Calculated properties

Q: What does r2SCAN meta-GGA give for a sheet of Hf3SeS5?
A: The ionisation energy is 7.08 eV.

Q: What does MS2 give for a freestanding sheet of BaPbSn2F8?
A: The ionisation energy is 6.19 eV.

Q: What does DFT (PBEsol) give for a freestanding sheet of Ge3H (outermost H replaced by Cl)?
A: The ionisation energy is 5.88 eV.

Task: estimate the HSE06 hybrid DFT result for a (11-20)-oriented surface of trigonal InGaAlAs3 [P3m1] (t_film = 4.2 Å).
Answer: ionisation energy 5.76 eV

Task: estimate the HSE06 hybrid DFT result for the (010) surface of ScCu3In2O6 [C2/m] (4.9 Å film).
Answer: ionisation energy 4.98 eV

Q: What does rev-vdW-DF2 give for a sheet of MgPb3O4 [I4mm] (2 layers) (remark: doubtful)?
A: The ionisation energy is 4.63 eV.

Task: estimate the DFT (PBE) result for the (010) surface of Sc2In2AlN5 [Imm2] (9.1 Å film).
Answer: ionisation energy 4.07 eV

Task: estimate the DFT (PBE) result for a (11-20)-oriented surface of trigonal GaAlNP [P3m1] (t_film = 7.0 Å).
Answer: ionisation energy 5.34 eV

Task: estimate the DFT (PBEsol) result for the (010) surface of HfTiO4 [Pc] (10.5 Å film).
Answer: ionisation energy 7.93 eV

Task: estimate the r2SCAN meta-GGA result for a freestanding sheet of monoclinic ordered Sn0.5Ge0.5S [P21/m] (2 layers thick).
Answer: ionisation energy 4.86 eV

Q: What does r2SCAN meta-GGA give for a (110) slab of TiSnS4 (thickness: approx. 8 Å, indexing: ordered cell)?
A: The ionisation energy is 6.31 eV.

Task: estimate the DFT-LDA result for a freestanding sheet of Bi3Sb3Se3TeS5 (remark: doubtful).
Answer: ionisation energy 5.80 eV